{"formula": "P-3m1 AgScSe2(10-10) on I-42m Cu2ZnGeSe4(101)", "xc": "r2SCAN+rVV10", "separation work [J m⁻²]": 0.779, "shortest distance across the interface [Å]": 2.37, "interface dipole (ID) [eV]": -0.236}
{"formula": "NaInSe₂(101̄4)/strontium hydride chloride (001) interface", "xc": "r2SCAN+rVV10", "separation work [J m⁻²]": 0.577, "shortest distance across the interface [Å]": 2.67, "interface dipole (ID) [eV]": -0.140}
{"formula": "CaGeN₂(001)/cesium sulfide (100) interface", "xc": "r2SCAN+rVV10", "separation work [J m⁻²]": 0.694, "shortest distance across the interface [Å]": 2.74, "interface dipole (ID) [eV]": 2.31}
{"formula": "cesium(111)/zirconium(0001) interface", "xc": "r2SCAN+rVV10", "separation work [J m⁻²]": 0.874, "shortest distance across the interface [Å]": 3.61, "contact potential difference (CPD) [eV]": -2.36}
{"formula": "F-43m GaP(100) on P4/nmm CaHCl(001)", "xc": "r2SCAN+rVV10", "separation work [J m⁻²]": 0.453, "shortest distance across the interface [Å]": 2.83, "interface dipole (ID) [eV]": 0.329}
{"formula": "I41/amd Mg2NF(001) on R-3m Sr2NI(0001)", "xc": "r2SCAN+rVV10", "separation work [J m⁻²]": 0.189, "shortest distance across the interface [Å]": 3.16, "interface dipole (ID) [eV]": 0.244}
{"formula": "palladium(111)/Cu₂HgSiS₄(010) interface", "xc": "r2SCAN+rVV10", "remark": "this method failed a lab check: work of separation", "separation work [J m⁻²]": 1.50}
{"formula": "niobium(111)/lanthanum oxyselenide (0001) interface", "xc": "r2SCAN+rVV10", "remark": "this method failed a lab check: work of separation", "separation work [J m⁻²]": 1.81}
{"formula": "boron phosphide (110)/rubidium iodate (112̄0) interface, fit 2", "xc": "r2SCAN+rVV10", "separation work [J m⁻²]": 1.43, "shortest distance across the interface [Å]": 1.28, "interface dipole (ID) [eV]": 0.867}
{"formula": "Fd-3m NdPt2(111) on Fm-3m Cu(111), fit 4", "xc": "r2SCAN+rVV10", "separation work [J m⁻²]": 2.96, "shortest distance across the interface [Å]": 2.44, "contact potential difference (CPD) [eV]": -0.793}
{"formula": "Fm-3m PbF2(111) on P21/c TaON(100)", "xc": "r2SCAN+rVV10", "separation work [J m⁻²]": 1.41, "shortest distance across the interface [Å]": 2.04, "interface dipole (ID) [eV]": -1.48}
{"formula": "lithium(110)/Ti₃Ge(110) interface, fit 4", "xc": "r2SCAN+rVV10", "separation work [J m⁻²]": 1.55, "shortest distance across the interface [Å]": 2.52, "contact potential difference (CPD) [eV]": -0.589}
{"formula": "calcium tungstate (001)/4H silicon carbide (112̄0) interface", "xc": "r2SCAN+rVV10", "separation work [J m⁻²]": 2.27, "shortest distance across the interface [Å]": 1.68, "interface dipole (ID) [eV]": -0.709}
{"formula": "IGZO(112̄0)/rhombohedral alumina(011̄2) interface", "xc": "r2SCAN+rVV10", "separation work [J m⁻²]": 1.52, "shortest distance across the interface [Å]": 1.79, "interface dipole (ID) [eV]": -0.303}
{"formula": "bismuth orthosilicate (100)/platinum(II) sulfide (101) interface", "xc": "r2SCAN+rVV10", "separation work [J m⁻²]": 1.05, "shortest distance across the interface [Å]": 2.03, "interface dipole (ID) [eV]": -0.560}
{"formula": "I4/mmm La2BiO2(101) on Fm-3m Cu(111), fit 3", "xc": "r2SCAN+rVV10", "separation work [J m⁻²]": 1.55, "shortest distance across the interface [Å]": 2.53, "contact potential difference (CPD) [eV]": -1.29}